Compound & Case & Theory & Remark & BE(Mo 3d5/2) relative to the Fermi edge with single-line experimental calibration [eV] & Mo 3d5/2 binding energy shift relative to the substrate peak [eV] \\
\hline
adsorbate-free Mo(110) & surface Mo atom (bonded to 10 Mo, and to O of the adsorbate; 0.1 Å above the adsorbate-free surface's top heavy atom; one of 2 alike) beside intact adsorbed tricarbonyl(1,3-cyclohexadiene)ruthenium, adsorbate coverage of 0.89 per nm² & PBEsol ΔSCF on r2SCAN+rVV10 geometries & its lab check passed, but had no case like this & 227.84 & -0.05 \\